Calculated properties

| compound | symmetry | case | theory | result | lab value |
|---|---|---|---|---|---|
| pyrochlore Ca2Ru2O7 | - | neutral missing O atom, oxygen-rich environment | r2SCAN | formation energy 1.53 eV | - |
| La2NiGa2 | Cmcm, orthorhombic | - | r2SCAN | formation energy -0.57 eV per atom | - |
| CoSbTe | Pmn21, orthorhombic | - | r2SCAN | formation energy -0.18 eV per atom | - |
| A15 Mo3Ir | - | (2 2 1) surface | r2SCAN | surface energy 3.06 J/m² | - |
| TiVO4 | Pma2, orthorhombic | (1 1 0) surface | r2SCAN | work function 5.34 eV | - |
| cadmoselite (CdSe) | - | Ag at the Cd position | r2SCAN, against HSE06's band edges | defect's deepest level, from the nearer band edge 0.65 eV; Ag's acceptor level above the valence-band top 0.65 eV | - |
| Nb2CuZn2Al | C2/m, monoclinic | - | PBEsol | shear modulus 100 GPa; Young's modulus 249 GPa | - |
| Cu2MgSiS4 | Pmn21, orthorhombic | - | r2SCAN | bulk modulus 80 GPa | - |
| Nb3Al2C | P4132, cubic | (3 1 0) surface | r2SCAN+rVV10 | work function 4.20 eV | - |
| LiCuAl2S4 | P21, monoclinic | - | r2SCAN | density 2.76 g/cm³; energy above competing phases 8 meV/atom; cohesive energy 4.27 eV/atom | - |
| Ta6BCN | P312 | - | r2SCAN | bulk modulus 265 GPa | - |
| Ba3SrSi2 | P21/m, monoclinic | (1 1 1) surface | PBEsol | surface energy 0.54 J/m² | - |
| TiAuGa2 | P4/mmm, tetragonal | - | r2SCAN | net magnetic moment 0.00 μB per atom | - |
| MoO3 | Cmcm, orthorhombic | - | HSE06 | net magnetic moment 0.00 μB per atom | - |
| YRu2Si2 | P4/nmm, tetragonal | - | r2SCAN | formation energy -0.83 eV per atom | - |
| AcAs | Fm-3m, cubic | spin polarization neglected | r2SCAN | formation energy -1.79 eV per atom | - |
| Cu2Te | C2/m, monoclinic | - | LDA | density 8.03 g/cm³; energy above competing phases 9 meV/atom; states at Fermi level 0.23 per eV per atom | Cu2Te (hexagonal, P6/mmm): density 7.41 g/cm³ (calculated (X-ray) density) |
| Ni6IrCu | Fm-3m, cubic | double counting: fixed, kelvin: 600 | r2SCAN+DMFT at 600 K with a fixed double counting, paramagnetic | paramagnet's gap by DMFT 0.0 eV | - |
| UZr3C4 | I4132, cubic | - | r2SCAN | shear modulus 140 GPa; Young's modulus 348 GPa | - |
| Al3Mo8N16 | P63/mmc, hexagonal | - | r2SCAN | net magnetic moment 0.00 μB per atom | - |
| Li2SrLaMgScN4 | P21, monoclinic | - | r2SCAN | net magnetic moment 0.00 μB per atom | - |
| CrB2O6 | P21, monoclinic | - | r2SCAN+rVV10 | formation energy -2.10 eV per atom | - |
| Be3Ge2SiAs6 | I-42d, tetragonal | - | HSE06 | calculated band gap 1.37 eV | - |
| SrBr2 | P-3m1, trigonal | - | r2SCAN+rVV10 | bulk modulus 14 GPa | - |